- tetragonal zirconium molybdenum selenide ZrMoSe5 (space group No. 107): PBEsol density 3.442 g/cm^3, ⟨dNN⟩ 2.398 angstrom, lattice constant a 6.736 angstrom, c-axis length 12.38 angstrom, mean distance between the selenium site and the 2 closest atoms 2.466 angstrom
- trigonal As1 Ge1 Hg1 N1 (space group No. 156): PBE density 7.265 g/cm^3, ⟨dNN⟩ 2.130 angstrom, lattice constant a 3.853 angstrom, c-axis length 6.438 angstrom, average distance from the Ge site to its first coordination shell 1.835 angstrom
- trigonal Mo2 S3 Se1 (space group No. 156): PBE+D3(BJ) density 5.685 g/cm^3, ⟨dNN⟩ 2.422 angstrom, lattice constant a 3.180 angstrom, c-axis length 24.49 angstrom, mean distance between the molybdenum site and the 6 closest atoms 2.432 angstrom
- tetragonal Se2 Si1 (space group No. 122): LDA density 4.236 g/cm^3, ⟨dNN⟩ 2.277 angstrom, lattice constant a 5.666 angstrom, c-axis length 9.086 angstrom, mean distance between the selenium site and the 2 closest atoms 2.277 angstrom [experimental value: Se2 Si1 (phase not stated): density 3.665 g/cm³]